crystal & symmetry & system & theory & remark & result \\
\hline
Nb5Pd4As4 (niobium palladium arsenide) & I4/m & (110) surface, 22.2 Å film & HSE06 & - & density of states within about 0.2 eV of the Fermi level 0.335 states/eV per atom \\
LaScAl2 & P4/mmm & (110) surface, 5.0 Å film & MGGAC & - & density of states within about 0.2 eV of the Fermi level 0.710 states/eV per atom \\
NbMoPt4 & Pmmm & (110) surface, 4.5 Å film & r²SCAN & - & density of states within about 0.2 eV of the Fermi level 0.670 states/eV per atom \\
Fe-Ni-Al compound Fe5NiAl6 & Cmmm & (010) surface, 6.0 Å film & PBEsol+SOC & - & density of states within about 0.2 eV of the Fermi level 1.109 states/eV per atom; largest spin moment on one atom 1.806 μB; largest orbital moment on one atom, in size 0.083 μB \\
MgCrF6 & P312 & (11-20) surface, 7.2 Å film & PBEsol & - & density of states within about 0.2 eV of the Fermi level 0.576 states/eV per atom; spin polarisation near the Fermi level 91.81 %; largest spin moment on one atom 1.860 μB \\
Zr-Ti-Ga compound Zr2TiGa2 & P4/mbm & (100) surface, 7.0 Å film & PBEsol & - & density of states within about 0.2 eV of the Fermi level 1.031 states/eV per atom; spin polarisation near the Fermi level 5.47 %; largest spin moment on one atom 0.855 μB \\
Mg-Y-Au-Ag compound MgYAuAg & F-43m & (110) surface, 9.7 Å film & PBEsol & doubtful & density of states within about 0.2 eV of the Fermi level 0.757 states/eV per atom \\
Zr-Co-Sn compound Zr2Co2Sn & Cmmm & (110) surface, 11.2 Å film & v2-sregTM & - & density of states within about 0.2 eV of the Fermi level 0.961 states/eV per atom \\
MgTaRu2 & Fm-3m & (110) surface, 8.8 Å film & PBEsol & - & density of states within about 0.2 eV of the Fermi level 0.860 states/eV per atom \\
In-Au-Ni-Sn compound InAuNiSn & C2/m & (010) surface, 4.1 Å film & SOGGA & - & density of states within about 0.2 eV of the Fermi level 0.571 states/eV per atom \\
V-Co-Pd compound V2CoPd & P4/mmm & (110) surface, 3.7 Å film & HSE06 & - & density of states within about 0.2 eV of the Fermi level 0.823 states/eV per atom \\
Nb4InC2Se(11-20) & P-6m2 & 4.8 Å film & HSEsol & - & density of states within about 0.2 eV of the Fermi level 0.326 states/eV per atom \\